We ran G0W0@ωB97X-D3(BJ)//ωB97X-D3(BJ) on gaseous TaCl4(OiPr) (name: tetrachloro(isopropoxo)tantalum) (remark: not checked against measurements) and found that its BE of occupied level 19 (levels counted from the highest, degeneracies grouped) is 24.4 eV, its BE of occupied level 20 (levels counted from the highest, degeneracies grouped) is 24.7 eV, its BE of occupied level 21 (levels counted from the highest, degeneracies grouped) is 25.2 eV, its BE of occupied level 22 (levels counted from the highest, degeneracies grouped) is 25.4 eV and its BE of occupied level 23 (levels counted from the highest, degeneracies grouped) is 31.6 eV.
When gaseous Ru(CO)(PMe3) (name: carbonyl(trimethylphosphine)ruthenium) is calculated with G0W0@ωB97X-D3(BJ)//ωB97X-D3(BJ) (remark: not checked against measurements; a ground state's spin is unsure), the BE of occupied level 19 (levels counted from the highest, degeneracies grouped) is 32.2 eV.
We ran G0W0@ωB97X-D3(BJ)//ωB97X-D3(BJ) on gaseous RuCpEt(CO) (name: carbonyl(cyclopentadienyl)(ethyl)ruthenium) (remark: not checked against measurements) and found that its BE of occupied level 19 (levels counted from the highest, degeneracies grouped) is 19.9 eV, its BE of occupied level 20 (levels counted from the highest, degeneracies grouped) is 22.8 eV, its BE of occupied level 21 (levels counted from the highest, degeneracies grouped) is 24.2 eV, its BE of occupied level 22 (levels counted from the highest, degeneracies grouped) is 27.1 eV and its BE of occupied level 23 (levels counted from the highest, degeneracies grouped) is 33.4 eV.
We ran G0W0@ωB97X-D3(BJ)//ωB97X-D3(BJ) on gaseous NbF4(NHtBu) (name: (tert-butylamido)tetrafluoroniobium) (remark: not checked against measurements) and found that its BE of occupied level 19 (levels counted from the highest, degeneracies grouped) is 17.0 eV, its BE of occupied level 20 (levels counted from the highest, degeneracies grouped) is 17.2 eV, its BE of occupied level 21 (levels counted from the highest, degeneracies grouped) is 19.2 eV, its BE of occupied level 22 (levels counted from the highest, degeneracies grouped) is 22.9 eV, its BE of occupied level 23 (levels counted from the highest, degeneracies grouped) is 24.8 eV and its BE of occupied level 24 (levels counted from the highest, degeneracies grouped) is 28.0 eV.
When gaseous WCl5(NCMe) (name: (acetonitrile)pentachlorotungsten) is calculated with G0W0@ωB97X-D3(BJ)//ωB97X-D3(BJ) (remark: not checked against measurements), the BE of occupied level 19 (levels counted from the highest, degeneracies grouped) is 24.5 eV, the BE of occupied level 20 (levels counted from the highest, degeneracies grouped) is 25.6 eV, the BE of occupied level 21 (levels counted from the highest, degeneracies grouped) is 25.9 eV and the BE of occupied level 22 (levels counted from the highest, degeneracies grouped) is 30.7 eV.
When gaseous Mo(C2Me2)(CO)5 (name: (2-butyne)pentacarbonylmolybdenum) is calculated with G0W0@ωB97X-D3(BJ)//ωB97X-D3(BJ) (remark: not checked against measurements), the BE of occupied level 19 (levels counted from the highest, degeneracies grouped) is 24.3 eV, the BE of occupied level 20 (levels counted from the highest, degeneracies grouped) is 25.6 eV, the BE of occupied level 21 (levels counted from the highest, degeneracies grouped) is 33.7 eV and the BE of occupied level 22 (levels counted from the highest, degeneracies grouped) is 34.4 eV.
We ran G0W0@ωB97X-D3(BJ)//ωB97X-D3(BJ) on gaseous Rh(PF3)3 (name: tris(trifluorophosphine)rhodium) (remark: not checked against measurements) and found that its BE of occupied level 19 (levels counted from the highest, degeneracies grouped) is 22.7 eV, its BE of occupied level 20 (levels counted from the highest, degeneracies grouped) is 38.4 eV and its BE of occupied level 21 (levels counted from the highest, degeneracies grouped) is 39.9 eV.
When gaseous NbO(OH)(OiPr)2 (name: hydroxodiisopropoxooxoniobium) is calculated with G0W0@ωB97X-D3(BJ)//ωB97X-D3(BJ) (remark: not checked against measurements), the BE of occupied level 19 (levels counted from the highest, degeneracies grouped) is 24.5 eV, the BE of occupied level 20 (levels counted from the highest, degeneracies grouped) is 26.3 eV and the BE of occupied level 21 (levels counted from the highest, degeneracies grouped) is 30.2 eV.